Simulation summary

Pt2CuAl (space group P4/mmm, #123), Ag(Pt) center, 1 in every 16 substituted / DFT-LDA / near-Fermi-level density of states (DOS, window half-width ≈ 0.4 eV): 0.199 states/eV per atom
ZrNbCN (space group R3m, #160), S(N) center, doped with 25% sulfur / DFT (PBEsol) / near-Fermi-level density of states (DOS, window half-width ≈ 0.4 eV): 0.242 states/eV per atom
MgCu2-type ZrV2 / AM05 / near-Fermi-level density of states (DOS, window half-width ≈ 0.4 eV): 1.815 states/eV per atom
Zr2TaNbN4 (space group Pmm2, #25), Pb(Nb) center, 1 in every 4 substituted / r2SCAN meta-GGA / near-Fermi-level density of states (DOS, window half-width ≈ 0.4 eV): 0.335 states/eV per atom
ZrTiSi2 (space group Pmn21, #31) / r2SCAN meta-GGA / near-Fermi-level density of states (DOS, window half-width ≈ 0.4 eV): 0.343 states/eV per atom
W2MoGeSi5 (space group I4mm, #107) / DFT (PBE) / near-Fermi-level density of states (DOS, window half-width ≈ 0.4 eV): 0.151 states/eV per atom
Ti5VO10 (space group Amm2, #38) / DFT (PBE) / near-Fermi-level density of states (DOS, window half-width ≈ 0.4 eV): 0.567 states/eV per atom / DOS spin polarization near EF: 61.01 % / highest spin moment of any atom: 1.955 Bohr magnetons
Sc3Au3Ga8 (space group C2/m, #12), neutral Vac(Sc) center (18-fold site), 28 atoms/cell / DFT (PBE) / near-Fermi-level density of states (DOS, window half-width ≈ 0.4 eV): 0.366 states/eV per atom
Zr2Fe (space group I4/mcm, #140), Mn(Fe) center, doped with 25% manganese / rSCAN / near-Fermi-level density of states (DOS, window half-width ≈ 0.4 eV): 1.051 states/eV per atom
VNbO4 (space group P21/c) / r2SCAN meta-GGA / near-Fermi-level density of states (DOS, window half-width ≈ 0.4 eV): 0.239 states/eV per atom / DOS spin polarization near EF: 87.71 % / highest spin moment of any atom: 1.415 Bohr magnetons
TiSi (space group Cmmm) / DFT (PBEsol) / near-Fermi-level density of states (DOS, window half-width ≈ 0.4 eV): 0.593 states/eV per atom
Ga3AsSb2 (space group P3m1, #156) / r2SCAN meta-GGA (remark: doubtful) / near-Fermi-level density of states (DOS, window half-width ≈ 0.4 eV): 0.026 states/eV per atom